Simulation summary

TiNa2As2 (Ibam) | DFT-PBEsol | K_0: 29 GPa
Ti2C (P-3m1), compare: mixture | RPBE against the same mixture relaxed again | ΔE_RPBE vs. competing-phase mixture: 46 meV atom⁻¹
Th7CeO16 (R-3m) | DFT-r2SCAN | magnetization M: 0.00 μB/atom
SrPoO3 (100) surface (P2_12_12_1) | DFT-r2SCAN | surface energy per unit area: 0.62 J/m2
Nd2Se3 (Pnma) | DFT-r2SCAN | volume per atom: 26.9 A^3/atom
CsRh4Pd6Zn4As4 (P4/mmm) | r2SCAN+rVV10 | magnetization M: 0.00 μB/atom
Nb8Ba5KCsO26 (Imm2) | DFT-r2SCAN | volume per atom: 15.3 A^3/atom
Ca3PdSnO6 (C2/c) | r2SCAN+rVV10 | magnetization M: 0.00 μB/atom